{"compound": "LiNa2O6Pt2", "space_group": "C2/m", "method": "r²SCAN", "modulus of the lithium nuclear quadrupole coupling e²Qq/h [MHz]": 0.040, "highest pure quadrupole resonance frequency of lithium [MHz]": 0.020}
{"compound": "AlGeTi", "space_group": "Cmcm", "method": "r²SCAN", "modulus of the aluminum nuclear quadrupole coupling e²Qq/h [MHz]": 3.14, "highest pure quadrupole resonance frequency of aluminum [MHz]": 0.932, "Vzz(Ge) [×10²¹ V/m²]": 13.0, "ηQ(Ge)": 0.50, "modulus of the germanium nuclear quadrupole coupling e²Qq/h [MHz]": 61.8, "highest pure quadrupole resonance frequency of germanium [MHz]": 10.1}
{"compound": "Al2Pd3Sr", "space_group": "P6/mmm", "method": "r²SCAN", "modulus of the palladium nuclear quadrupole coupling e²Qq/h [MHz]": 103, "highest pure quadrupole resonance frequency of palladium [MHz]": 30.5, "Vzz(Al) [×10²¹ V/m²]": -2.40, "ηQ(Al)": 0.00, "modulus of the aluminum nuclear quadrupole coupling e²Qq/h [MHz]": 8.50, "highest pure quadrupole resonance frequency of aluminum [MHz]": 2.55}
{"compound": "AgCu2Mg2Sc2Zn", "space_group": "P-4m2", "method": "r²SCAN", "modulus of the magnesium nuclear quadrupole coupling e²Qq/h [MHz]": 0.448, "highest pure quadrupole resonance frequency of magnesium [MHz]": 0.119, "Vzz(Ag) [×10²¹ V/m²]": -0.03, "Vzz(Zn) [×10²¹ V/m²]": -0.02}
{"compound": "MgTiZr", "space_group": "P4/nmm", "method": "r²SCAN", "modulus of the zirconium nuclear quadrupole coupling e²Qq/h [MHz]": 13.3, "highest pure quadrupole resonance frequency of zirconium [MHz]": 3.98, "Vzz(Ti) [×10²¹ V/m²]": 0.38, "ηQ(Ti)": 0.00, "modulus of the titanium nuclear quadrupole coupling e²Qq/h [MHz]": 2.29, "highest pure quadrupole resonance frequency of titanium [MHz]": 0.491}
{"compound": "V8Cr2Mn", "space_group": "C2/m", "method": "r²SCAN", "modulus of the manganese nuclear quadrupole coupling e²Qq/h [MHz]": 2.99, "highest pure quadrupole resonance frequency of manganese [MHz]": 0.814}
{"compound": "B2BaKO6Y", "space_group": "R3m", "method": "r²SCAN", "modulus of the barium nuclear quadrupole coupling e²Qq/h [MHz]": 64.1, "highest pure quadrupole resonance frequency of barium [MHz]": 32.1, "Vzz(Y) [×10²¹ V/m²]": -2.64, "ηQ(Y)": 0.00}
{"compound": "KNa2S4Ta", "space_group": "Pmn21", "method": "r²SCAN+rVV10", "modulus of the sodium nuclear quadrupole coupling e²Qq/h [MHz]": 3.11, "highest pure quadrupole resonance frequency of sodium [MHz]": 1.56, "Vzz(Ta) [×10²¹ V/m²]": -15.9, "ηQ(Ta)": 0.45, "modulus of the tantalum nuclear quadrupole coupling e²Qq/h [MHz]": 1220, "highest pure quadrupole resonance frequency of tantalum [MHz]": 256}
{"compound": "Cu6InMg", "space_group": "Amm2", "method": "r²SCAN", "modulus of the indium nuclear quadrupole coupling e²Qq/h [MHz]": 22.3, "highest pure quadrupole resonance frequency of indium [MHz]": 3.59}
{"compound": "HfO9Sr3V2", "space_group": "C2", "method": "r²SCAN+U", "modulus of the vanadium nuclear quadrupole coupling e²Qq/h [MHz]": 3.92, "highest pure quadrupole resonance frequency of vanadium [MHz]": 0.764}
{"compound": "CoGa2Sr", "space_group": "Cmcm", "method": "r²SCAN", "modulus of the cobalt nuclear quadrupole coupling e²Qq/h [MHz]": 28.1, "highest pure quadrupole resonance frequency of cobalt [MHz]": 6.01, "Vzz(Ga) [×10²¹ V/m²]": 7.22, "ηQ(Ga)": 0.27, "modulus of the gallium nuclear quadrupole coupling e²Qq/h [MHz]": 29.8, "highest pure quadrupole resonance frequency of gallium [MHz]": 15.1}
{"compound": "Ca3LaSb3", "space_group": "P213", "method": "r²SCAN+rVV10", "modulus of the antimony nuclear quadrupole coupling e²Qq/h [MHz]": 94.3, "highest pure quadrupole resonance frequency of antimony [MHz]": 25.5}